aqueous conversion of [Hf(C6H4O2)(H2O)6]²⁺ (dodecahedral, singlet, ligand bound by 2 phenolic O) to [Hf(C6H4O2)(H2O)5]²⁺ (capped trigonal prismatic, singlet, ligand bound by 2 phenolic O), balanced by liquid water; ligand, in any protonation state: catecholate by ωB97M-V/SMD//B3LYP-D4 with no outer waters (remark: not checked against measurements) => standard free energy change ΔG° at 25 °C 1.5 kJ mol⁻¹